First-principles data

- ScBeCH(0001) (P6_3mc): r2SCAN meta-GGA surface energy σ 1.2 J m-2